Computed values

formula & symmetry & case & method & remark & result \\
\hline
zinc-blende aluminum phosphide & - & substitutional Fe on the Al site, neutral defect with 5 unpaired electrons, concentration 1 × 10²⁰ cm⁻³ & HSE06 (partly with r²SCAN force constants) + T-matrix and Boltzmann transport & the same calculation in r2SCAN missed its lab check; leaves out scattering by the defect's spin or reorientation & lattice thermal conductivity at 300 K with a boundary scattering length of 20 nm 11.7 W/m·K; lattice thermal conductivity at 300 K with a boundary scattering length of 100 nm 24.6 W/m·K; lattice thermal conductivity at 300 K with a boundary scattering length of 1000 nm 43.6 W/m·K \\
isolated Ga adatom on the bare TiN(100) surface & - & - & rev-vdW-DF2 & the same calculation in r2SCAN+rVV10 missed its lab check on metal adatoms & adatom adsorption energy, E$_{ads}$ = E(slab+atom) − E(slab) − E(atom) -2.123 eV \\
OH-terminated anatase TiO$_{2}$(001) (4.7 terminal OH nm⁻²) & - & C atom (bonded to 2 H and 2 C; one of 2 alike) of intact adsorbed BuPO3H2, 0.78 nm⁻² coverage & r²SCAN+rVV10 & the real surface's full reconstruction is left out & smallest bond length d(C–H) 1.09 angstrom; maximum C–H bond length 1.10 angstrom; minimum bond distance r$_{min}$(C–C) 1.52 angstrom; longest C–C bond length 1.53 angstrom; perpendicular height above the outermost heavy atom of the adsorbate-free substrate 3.1 angstrom \\
Al(CH$_{3}$)$_{2}$Cl* → Al(CH$_{3}$)Cl* + CH$_{3}$* on the (110) face of IrAl, Al/Ir-terminated, with 2.9 PF$_{3}$ nm⁻² preadsorbed & - & A = 1.02 nm² & rev-vdW-DF2 & the saddle has no imaginary mode on a rigid slab & Al-C separation at the saddle point for the dissociating bond 3.90 angstrom; net Bader charge of the adsorbate at the transition state 0.23 e; zero-point vibrational energy correction to the forward reaction barrier -0.07 eV \\
a-Al$_{2}$O$_{3}$ functionalized with OH at 7.2 groups/nm² & - & O atom (bonded to C and Hf, and to Al of the surface) of intact adsorbed Hf(OtBu)4, 0.45 nm⁻² coverage & HSE06 ΔSCF on r²SCAN+rVV10 geometries & its lab check passed, but had no case like this; one small patch, and a learned potential made the glass; the surface is metastable, as it has a lower form; partly dissociated, with a bond stretched by over 18%; a bond of the surface opens & E$_{B}$(O 1s) (adsorbate-free surface E$_{vac}$ = 0, calibrated to one experimental line) 536.32 eV; ΔE$_{B}$(O 1s) relative to the substrate line 0.33 eV \\
otherwise clean (110)-oriented InP surface & - & reaction SiH3* → SiH2* + H* (decomposition of an adsorbed fragment; the group's H moves to a surface P atom that is three or more bonds from its site, and its Si atom bonds to a surface In atom that is two bonds from its site) at two bonded surface atoms (In-SiH3 and P-H), surface supercell of 1.47 nm² & r²SCAN+rVV10 & - & Bader charge on the reacting In atom in the transition state 0.86 e; Bader charge on the reacting P atom in the transition state -0.71 e; Bader charge on the reacting Si atom in the transition state 1.21 e; Bader charge on the reacting H atom in the transition state -0.12 e \\
Sn-substituted cubic BN (F-43m) ([Sn] = 5.3×10²¹ cm⁻³, 6.25% of B sites) & - & ordered neutral dopants, r2SCAN lattice parameters of the pristine host, site symmetry -43m & r2SCAN & not checked against measurements & interatomic distance from Sn averaged over its first nearest neighbors (1NN) 1.887 angstrom; Sn offset from the regular lattice position 0.00 angstrom; mean nearest-neighbour distance at the substitution site in the pristine host 1.563 angstrom \\
wurtzite zinc oxide & - & substitutional Re on the Zn site, overall spin moment 2 μB when the defect charge is +3, 3 μB when it is +2 & DD-r²SCAN & such values missed their lab check & Franck–Condon relaxation energy in charge state +3 after a vertical transition from charge state +2 1.43 eV; S (q = +3, from the q = +2 geometry) 51; 1D effective phonon energy ħΩ, charge +3, +3/+2 CCD 26 meV; 1D effective phonon energy ħΩ, charge +2, +3/+2 CCD 27 meV; free-to-bound emission linewidth at 0 K (hole capture in charge state +2) 0.48 eV \\
(101)-oriented alpha-cristobalite SiO$_{2}$ with 4.9 Q3 Si-OH surface sites per nm² & - & band of the O-H stretch of hydrogen-bonded OH bonded to Hf and Si (one mode per cell) at the reacting site before the step O-HfBr3* + H → O-HfBr2* + HBr (earlier: HfBr4 binds at O-H and loses Br as HBr), simulation cell of 1.6 nm² & PBEsol & not checked against measurements & infrared band strength per cell for out-of-plane polarisation 2.1 km/mol \\
clean NiAl(110) & - & N atom (bonded to 2 C and Hf, and to Al of the surface) of intact adsorbed HfCp(NMe2)3, 1.08 nm⁻² coverage & r²SCAN ΔSCF on r²SCAN+rVV10 geometries & not checked against measurements & initial-state part of the N 1s shift (relative to N bonded to 2 C and Hf in gaseous HfCp(NMe2)3, a mean over 3 such atoms, after adding the adsorbate-free surface's work function) 2.48 eV \\
gas-phase reaction CuCp(NH3) → CuCp + NH3 & - & - & a collision-limit estimate on r²SCAN-D4//PBE0-D3(BJ) & not checked against measurements & log10 of the upper limit to the high-pressure-limit rate constant (s⁻¹) at 200 °C -1.3; log10 of the upper limit to the high-pressure-limit rate constant (s⁻¹) at 300 °C 1.8; log10 of the upper limit to the high-pressure-limit rate constant (s⁻¹) at 400 °C 4.1 \\
4H-SiC & P63mc & B on C's site next to Be on Si's site, 4H polytype, charge 0, spin 1/2, on the hexagonal site of Si and the quasi-cubic site of C, about Cs symmetry, nucleus: C with 4 Si at 1.87 to 1.90 Å, 3.12 Å from the atom with the most spin, mean of 2 alike & PBEsol on HSE06 geometries & this charge is never the stable one; probably depends on the cell's size & ¹³C isotropic hyperfine parameter a$_{iso}$ 2.13 MHz; dipolar ¹³C hyperfine coupling constant T (A∥ = a$_{iso}$ + 2T) 3.71 MHz; spin-up minus spin-down electron count in the atom's Voronoi cell 0.033 electrons \\
interstitial H near the interface of HfO2/SiO2 on Si(001) (model 2) & - & 0.6 Å into the Si from interface 4, the lower (001) face of Si against SiO2, bonded to 1 O at charge +1, bonded to 1 Hf + 1 Si at charge -1 & HSE06 & one site in one model; its depth differs with its charge; this method missed its lab check; includes rebonding & ΔQ = (Σ m$_{i}$ ΔR_i²)^½ between charge states +1 and -1 18.5 amu^½ Å \\
monoclinic zirconia & - & defect pair of substitutional Nb on the Zr site and a missing O atom, charge -1, spin 1, on the O site with 4 Zr at a mean 2.21 Å, about C1 symmetry, nucleus: Nb with 6 O at 2.12 to 2.27 Å, part of the defect and with the most spin & HSE06 & not checked against measurements & nuclear quadrupole coupling constant for niobium-93 -27.8 MHz; η$_{EFG}$ 0.87 \\
tantalum carbide & Fm-3m & bound Ar–vacancy pair, with the vacancy on the Ta site,, Ar neighbors: 6 C + 12 Ta, incl. vacancy formation energy, μ(Ar) from Ar(g), μ(Ta) from elemental Ta & r2SCAN & not checked against measurements & solution energy without ZPE correction 11.53 eV; ZPE-corrected solution energy 11.59 eV \\
initially clean Ir(111) after adsorption of 11.8 O atoms per nm² & - & removal of one surface atom as Ir(g), cell area 0.76 nm² & RPBE//r²SCAN+rVV10 & not checked against measurements; a rebuilt layer, which a real surface needn't reach; an upper bound & lowest removal energy found among the sites, with any ligands supplied by the surface 6.33 eV \\
reaction Hf(NH3)Cp2Cl* → HfCp2Cl* + NH3* on Hf/N-terminated HfN(100) & - & - & optB88-vdW//rev-vdW-DF2 & the same calculation in rev-vdW-DF2 missed its lab check & activation barrier relative to the adsorbed reactant 0.42 eV \\
amorphous oxide of Ga and Zn in the atomic ratio 5:1 & - & Ga atom (bonded to 4 O; 3.81 Å from the defect) at an O vacancy (charge 0; the missing O was bonded to 3 Ga; nearest metals Ga at 1.5 Å, Ga at 1.8 Å, Ga at 2.4 Å, Zn at 3.2 Å and Ga at 3.5 Å) & r2SCAN & not checked against measurements; a learned potential made the glass; with the core hole its sign may differ & initial-state Ga 1s binding energy relative to the average for gallium in the defect-free film -0.15 eV; initial-state ΔBE(Ga 1s) vs. the same atom without the defect -0.18 eV \\
otherwise H-passivated Si(001)-2×1 surface with rebonded SB steps & - & reaction Ge2H6(g) → Ge2H5* + H* (dissociative adsorption) at the two atoms of the upper terrace's last dimer (bare Si and bare Si), surface supercell of 4.73 nm² & transition-state theory on r²SCAN+rVV10 & this method missed its lab check on barriers & log₁₀ of the rate of crossing the barrier from the gas, per free site, in s⁻¹, at p = 1 Torr and T = 400 °C 2.3; log₁₀ of the rate of crossing the barrier from the gas, per free site, in s⁻¹, at p = 1 Torr and T = 600 °C 2.1; log₁₀ of the rate of crossing the barrier from the gas, per free site, in s⁻¹, at p = 1 Torr and T = 800 °C 2.0; log₁₀ of the rate of crossing the barrier from the gas, per free site, in s⁻¹, at p = 1 Torr and T = 1000 °C 2.0; log k (base 10, s⁻¹) referenced to the adsorbed state, T = 400 °C 11.1; log k (base 10, s⁻¹) referenced to the adsorbed state, T = 600 °C 11.3 \\
excess sulfur atom in a-Ti$_{42}$Si$_{8}$N$_{50}$ & - & mean across supercells, quantum tunneling not included & PBEsol + harmonic transition-state theory on rescaled r²SCAN geometries and vibrations & not checked against measurements; the glass itself settled at a site, which makes this unsure; a most stable site has a host atom moved to another place, and a lower one may have been missed; mostly host atoms move at a saddle, so the prefactor is poor; a cell of the glass isn't fully settled; the settled glass's own saddles weren't calculated, which makes the barrier unsure; a site's energy may be too low, if the glass itself settled; for H in metallic glasses such barriers are mostly above the measured ones; a learned potential made the glass; may be off by several orders of magnitude & base-10 logarithm of the diffusivity in m²/s at 25 °C -69.7; base-10 logarithm of the diffusivity in m²/s at 100 °C -57.1; base-10 logarithm of the diffusivity in m²/s at 400 °C -34.6 \\
a single Nb adatom on Ru(0001), with a full layer of H in fcc hollows & - & unreacted with the surface & r²SCAN+rVV10 & this method missed its lab check; rests on an intact structure that is metastable against reacting with the surface & atomic binding energy to the surface, referenced to the atom in vacuum (positive if bound) 5.22 eV \\
a 2-atom Fe cluster on a free monolayer of MoS2, with one top S in 16 missing & - & unreacted with the surface & HSE06+D3(BJ)//r²SCAN+rVV10 & the same calculation in r2SCAN+rVV10 missed its lab check; only one of the forms has an atom in the vacancy; its magnetic state differs between methods & relative energy of the upright or heaped isomer with respect to the flat-lying isomer 1.92 eV \\
a bilayer of H-MoSeTe (Se-Mo-Te from the bottom) sliding from AbA BaB to AbA CbC stacking & - & sites lettered from the bottom, anions in capitals & HSE06-D3(BJ) on r²SCAN+rVV10 geometries & not checked against measurements & change in the electrostatic potential step (top vacuum minus bottom vacuum) -39.7 mV; half the magnitude of the change in 2D out-of-plane polarization on switching 0.176 pC/m \\
bare Co(0001) & - & intact adsorbed NF3, coverage 1.19 per nm² & r²SCAN on r²SCAN+rVV10 geometries & at best metastable, as a reacted form is lower & work function after adsorption 4.82 eV \\
reaction CoCp(CO)2* → CoCp(CO)* + CO* on Co/Si-terminated CoSi(100) precovered with 6.4 Cl per nm² & - & A = 1.56 nm² & harmonic transition-state theory on optB88-vdW//rev-vdW-DF2 & the same calculation in rev-vdW-DF2 missed its lab check on clean surfaces' barriers; the barrier may be too high, as the path starts above the reactants' lowest state; any barrier to entering the layer is left out; may be too fast, as any rise to the separated fragments isn't counted & log10 γ (reaction probability per gas-phase collision with the surface, no blocking by the layer, 300 °C) -3.4 \\
sp²-bonded a-BN & - & reaction B-N + H2S → B-SH + H-N of one molecule with one B-N bond, at a typical 1.51 Å bond making B–N–B angles of 102° and 125°, target B bonded to 3 N, leaving N to 3 B & r²SCAN+rVV10 & not checked against measurements; the glass is a bond-switching model & energy of the molecular precursor state relative to the gas-phase molecule plus the empty glass -0.17 eV \\
amorphous oxide of In and Zn in the atomic ratio 2:1 & - & O atom (neighbours In at 2.13 Å (which has 6 O), In at 2.17 Å (6 O), In at 2.17 Å (5 O); 2.62 Å from the defect) at an O vacancy holding two H (charge 0; as two H on metals; the missing O was bonded to 2 In and 2 Zn; nearest metals Zn at 2.1 Å, In at 2.3 Å, In at 2.5 Å, In at 3.0 Å and Zn at 3.3 Å) & r2SCAN & not checked against measurements; a learned potential made the glass; includes a lasting rearrangement of the glass; with the core hole its sign may differ & initial-state O 1s binding energy relative to the average for oxygen in the defect-free film -0.72 eV; initial-state ΔBE(O 1s) vs. the same atom without the defect -0.69 eV \\
perovskite SrTiO3 with 6 Pb for Sr in 8 formula units & - & one quasi-random cell, stress-free, space group P4mm & r²SCAN+rVV10 & not checked against measurements & average Pb bond length 2.664 angstrom; shortest Pb bond length 2.507 angstrom; Pb-site ECoN 8.7; maximum Pb displacement from the ideal position 0.44 angstrom; average Sr bond length 2.727 angstrom; shortest Sr bond length 2.644 angstrom \\
ordered AlSb$_{0.5}$As$_{0.5}$ & P-4m2 & substitutional Re on the Al site, atomically ordered alloy & DD-RSH-CAM & - & nearest-neighbor Re-As distance (charge state +2) 2.43 angstrom; magnitude of the Re displacement from its lattice site for defect charge +2 0.13 angstrom; nearest-neighbor Re-As distance (charge state +1) 2.47 angstrom; magnitude of the Re displacement from its lattice site for defect charge +1 0.24 angstrom; nearest-neighbor Re-As distance (charge state 0) 2.42 angstrom; magnitude of the Re displacement from its lattice site for defect charge 0 0.07 angstrom \\
P out-diffusion at the Pd(111) surface & - & initial state: most stable subsurface site down to 2.15 Å, final state: most stable surface site, 1.7 P atoms nm⁻² & BEEF-vdW + harmonic transition-state theory on rescaled rev-vdW-DF2 geometries and vibrations & not checked against measurements & decimal logarithm of the rate constant k in reciprocal seconds at 200 °C -0.9; decimal logarithm of the rate constant k in reciprocal seconds at 300 °C 1.6; decimal logarithm of the rate constant k in reciprocal seconds at 400 °C 3.3 \\
monolayer boron phosphide on a polar monolayer of α-In2Se3-type Ga2S3 & - & 2×2 on √3×√3 cells, rotated by 30°, the polar layer strained to fit, the polar layer's dipole towards boron phosphide, which lies on its fourfold side & rev-vdW-DF2 with spin-orbit coupling & not checked against measurements & minus the ionization energy referenced to the upper vacuum level, at K of the folded supercell zone -5.316 eV; VBM weight on layer 1 from the bottom 3 %; VBM weight on layer 2 from the bottom 97 %; conduction band minimum relative to the vacuum above (at K in the supercell's folded zone) -4.407 eV; fraction of the CBM probability density in layer 1 from the bottom 4 %; fraction of the CBM probability density in layer 2 from the bottom 96 % \\
HfZrO4 & Pc & Au on Hf's site, net spin 1 μB at charge -4 and 0 μB at charge -5, in a metastable form at charge -4 & r2SCAN & one charge is never the lowest (negative U); it has rearranged away from the named sites; an unsure charge correction; the host also self-traps holes; such barriers missed their lab check, and real ones can be far lower & classical thermal barrier for hole capture from the 1D configuration-coordinate model, starting charge state -5 1.15 eV; Marcus hole-capture barrier, q = -5 0.77 eV \\